formula  symmetry  method  result
BBi2Ga  P3m1  PET-MAD-S 1.6 (machine-learned potential)  frequency of the lowest Γ-point optical mode (negative values denote imaginary frequencies) 43.57 cm-1
BiCs2F6Hg  Fm-3m  optB88-vdW  density of states at the Fermi energy 0.357 states/eV per atom